Simulation summary

KTl(HF2)2 in I422
functional: r2SCAN + SOC
spin-splitting energy ΔE (VB): 0.00 meV
spin splitting of the conduction band: 36 meV
SOC-induced spin-splitting parameter α (conduction band): 0.28 eV Å

Re4Si7 in Cm
functional: r2SCAN + SOC
spin-splitting energy ΔE (VB): 26 meV
valence-band spin-splitting constant: 0.50 eV Å
spin splitting of the conduction band: 51 meV

KBa2Ga2F11 in I4/mmm
functional: r2SCAN + SOC
spin-splitting energy ΔE (VB): 0.00 meV
valence-band spin-splitting constant: 0.00 eV Å
spin splitting of the conduction band: 0.00 meV
SOC-induced spin-splitting parameter α (conduction band): 0.00 eV Å

Cd4Al6PoO12 in I-43m
functional: r2SCAN + SOC
spin-splitting energy ΔE (VB): 0.00 meV
spin splitting of the conduction band: 0.00 meV

K2MgBr2Cl2 in I4/mmm
functional: r2SCAN + SOC
spin-splitting energy ΔE (VB): 0.00 meV
valence-band spin-splitting constant: 0.00 eV Å
spin splitting of the conduction band: 0.00 meV
SOC-induced spin-splitting parameter α (conduction band): 0.00 eV Å

LaNbO3(TeO3) in P-1
functional: r2SCAN + SOC
spin-splitting energy ΔE (VB): 0.00 meV
valence-band spin-splitting constant: 0.00 eV Å
spin splitting of the conduction band: 0.00 meV
SOC-induced spin-splitting parameter α (conduction band): 0.00 eV Å

K2NaZnH5 in I4/mcm
functional: r2SCAN + SOC
spin-splitting energy ΔE (VB): 0.00 meV
valence-band spin-splitting constant: 0.00 eV Å
spin splitting of the conduction band: 0.00 meV
SOC-induced spin-splitting parameter α (conduction band): 0.00 eV Å

Cs4Hg2PbSn in Amm2
functional: r2SCAN + SOC
spin-splitting energy ΔE (VB): 5 meV
valence-band spin-splitting constant: 0.21 eV Å
spin splitting of the conduction band: 17 meV
SOC-induced spin-splitting parameter α (conduction band): 0.37 eV Å

Li2GeV2SiO10 in Pm
functional: r2SCAN + SOC
spin-splitting energy ΔE (VB): 0.00 meV
spin splitting of the conduction band: 0.00 meV

C4HClN2S2 in P21/c
functional: r2SCAN + SOC
spin-splitting energy ΔE (VB): 0.00 meV
valence-band spin-splitting constant: 0.00 eV Å
spin splitting of the conduction band: 0.00 meV
SOC-induced spin-splitting parameter α (conduction band): 0.00 eV Å

MgCuP in P63mc
functional: r2SCAN + SOC
spin-splitting energy ΔE (VB): 0.00 meV
spin splitting of the conduction band: 2 meV

CsNaSr2Cl6 in R3
functional: r2SCAN + SOC
spin-splitting energy ΔE (VB): 56 meV
valence-band spin-splitting constant: 0.26 eV Å
spin splitting of the conduction band: 0.00 meV

Na2ThSnSe4 in P2/m
functional: r2SCAN + SOC
spin-splitting energy ΔE (VB): 0.00 meV
valence-band spin-splitting constant: 0.00 eV Å
spin splitting of the conduction band: 0.00 meV
SOC-induced spin-splitting parameter α (conduction band): 0.00 eV Å

Ca2CeH8 in Immm
functional: r2SCAN + SOC
spin-splitting energy ΔE (VB): 0.00 meV
valence-band spin-splitting constant: 0.00 eV Å
spin splitting of the conduction band: 0.00 meV
SOC-induced spin-splitting parameter α (conduction band): 0.00 eV Å

Ba4Bi2S in C2/m
functional: r2SCAN + SOC
spin-splitting energy ΔE (VB): 0.00 meV
valence-band spin-splitting constant: 0.00 eV Å
spin splitting of the conduction band: 0.00 meV
SOC-induced spin-splitting parameter α (conduction band): 0.00 eV Å

ZnAl4As4Se in R3m
functional: r2SCAN + SOC
spin-splitting energy ΔE (VB): 0.00 meV
spin splitting of the conduction band: 0.00 meV

KMgPO4 in P21/c
functional: r2SCAN + SOC
spin-splitting energy ΔE (VB): 0.00 meV
valence-band spin-splitting constant: 0.00 eV Å
spin splitting of the conduction band: 0.00 meV
SOC-induced spin-splitting parameter α (conduction band): 0.00 eV Å

C7H11N3O in P21/m
functional: r2SCAN + SOC
spin-splitting energy ΔE (VB): 0.00 meV
valence-band spin-splitting constant: 0.00 eV Å
spin splitting of the conduction band: 0.00 meV
SOC-induced spin-splitting parameter α (conduction band): 0.00 eV Å

C16H13F6N5O in P1
functional: r2SCAN + SOC
spin-splitting energy ΔE (VB): 0.00 meV
spin splitting of the conduction band: 0.00 meV

Fr3KPo2 in P-4m2
functional: r2SCAN + SOC
spin-splitting energy ΔE (VB): 7 meV
valence-band spin-splitting constant: 0.09 eV Å
spin splitting of the conduction band: 0.00 meV

Ba4TiSn3Si12O36 in P312
functional: r2SCAN + SOC
spin-splitting energy ΔE (VB): 5 meV
spin splitting of the conduction band: 0.00 meV

AsSO5 in P-1
functional: r2SCAN + SOC
spin-splitting energy ΔE (VB): 0.00 meV
valence-band spin-splitting constant: 0.00 eV Å
spin splitting of the conduction band: 0.00 meV
SOC-induced spin-splitting parameter α (conduction band): 0.00 eV Å

BaZnO2 in Pna21
functional: r2SCAN + SOC
spin-splitting energy ΔE (VB): 19 meV
spin splitting of the conduction band: 0.00 meV

K2S2O5 in P21/m
functional: r2SCAN + SOC
spin-splitting energy ΔE (VB): 0.00 meV
valence-band spin-splitting constant: 0.00 eV Å
spin splitting of the conduction band: 0.00 meV
SOC-induced spin-splitting parameter α (conduction band): 0.00 eV Å

MgCdS2 in C2/m
functional: r2SCAN + SOC
spin-splitting energy ΔE (VB): 0.00 meV
valence-band spin-splitting constant: 0.00 eV Å
spin splitting of the conduction band: 0.00 meV
SOC-induced spin-splitting parameter α (conduction band): 0.00 eV Å

NaCuO2 in C2/m
functional: r2SCAN + SOC
spin-splitting energy ΔE (VB): 0.00 meV
valence-band spin-splitting constant: 0.00 eV Å
spin splitting of the conduction band: 0.00 meV
SOC-induced spin-splitting parameter α (conduction band): 0.00 eV Å

SeO2 in P212121
functional: r2SCAN + SOC
spin-splitting energy ΔE (VB): 13 meV
spin splitting of the conduction band: 82 meV

BaCdSiSe4 in Ama2
functional: r2SCAN + SOC
spin-splitting energy ΔE (VB): 0.00 meV
valence-band spin-splitting constant: 0.08 eV Å
spin splitting of the conduction band: 0.00 meV
SOC-induced spin-splitting parameter α (conduction band): 0.07 eV Å

Zn3Ta2O8 in C2/c
functional: r2SCAN + SOC
spin-splitting energy ΔE (VB): 0.00 meV
valence-band spin-splitting constant: 0.00 eV Å
spin splitting of the conduction band: 0.00 meV
SOC-induced spin-splitting parameter α (conduction band): 0.00 eV Å

C7H5N in Pc
functional: r2SCAN + SOC
spin-splitting energy ΔE (VB): 0.00 meV
spin splitting of the conduction band: 0.00 meV

InGe2TaO8 in I-4m2
functional: r2SCAN + SOC
spin-splitting energy ΔE (VB): 0.00 meV
spin splitting of the conduction band: 0.00 meV

K3Cu(CN)4 in R3c
functional: r2SCAN + SOC
spin-splitting energy ΔE (VB): 0.00 meV
spin splitting of the conduction band: 0.00 meV